ordered zinc-blende SiGe, Hf<sub>i</sub> diffusion, q = 0, unpaired electrons: 2 | DFT-r2SCAN (remark: If the spin changes on the way, to 0 unpaired electrons, the barrier in HSE06 could be as low as 1.75 eV) | 3D migration barrier 1.89 eV
monoclinic P<sub>2</sub>N<sub>6</sub>H<sub>10</sub>S (P2<sub>1</sub>/c), point defect V<sub>H</sub>, Wyckoff position 4e at (0.47, 0.23, 0.7), chemical potentials fixed by the host's decomposition products | r²SCAN+rVV10 with HSE06 band edges (remark: further charges may be stable) | formation energy with the Fermi level at midgap 0.98 eV
witherite (barium carbonate) (Pnma), (001) slab, Ba termination above O, from the bulk band edges | DFT-HSE06 | E<sub>vac</sub> − E<sub>CBM</sub> -0.8 eV
trigonal triniobium octachloride (P-3m1), (0001) slab, 3 Cl termination above Cl, from the bulk band edges | DFT-HSE06 | E<sub>vac</sub> − E<sub>CBM</sub> 4.1 eV
Y4TiSi2O9F6 (Cmcm), neutral O vacancy, site 16h at 0.09 0.13 0.56, O-rich | DFT-r2SCAN | defect formation energy 6.3 eV
RbNa2TmF6 (R3), interstitial F | r²SCAN with HSE06 band edges | zero-phonon energy for electron capture at a centre of charge 0 6.22 eV | lattice relaxation energy for electron capture by the 0 charge state 2.57 eV | average phonon energy ⟨ħω⟩ for electron trapping at a defect of charge 0 49 meV | HR factor S, lower limit (e⁻ capture, charge state 0) 52.9 | classical electron capture barrier ΔE<sub>b</sub> (initial charge 0) 1.29 eV | emission maximum assuming radiative electron capture by a center of charge 0 3.65 eV
HfTiO4 (P1), neutral Hf vacancy, site 1a at 0 0 0, Hf-rich | DFT-r2SCAN | defect formation energy 15.3 eV
BaSb2 (P21/m), (10-2) surface, ending in Sb over BaSb | r²SCAN+rVV10 | WF 3.3 eV
monoclinic AgZnGaS<sub>3</sub> (Cm), point defect V<sub>S</sub>, at (0.5, 0, 0.7), Wyckoff 2a | DFT-HSE06 (remark: further charges may be stable) | ε(+2/0) − E<sub>v</sub> 0.45 eV | E<sub>c</sub> − ε(+2/0) 1.48 eV
ZrW2O8 (P213), interstitial H | DFT-HSE06 | ε(+1/0) − E<sub>v</sub> 4.02 eV | E<sub>c</sub> − ε(+1/0) 1.16 eV | ε(0/−1) − E<sub>v</sub> 4.63 eV | E<sub>c</sub> − ε(0/−1) 0.56 eV
C12H12Br2CdN2O2 (P-1), F on O's site, in equilibrium with the phases into which the crystal would decompose | r²SCAN+rVV10 with HSE06 band edges | formation energy with the Fermi level at midgap 2.44 eV
BaSb2F12 (P-1), interstitial H, in the growth that favours it most | r²SCAN+rVV10 with HSE06 band edges | formation energy with the Fermi level at midgap -0.21 eV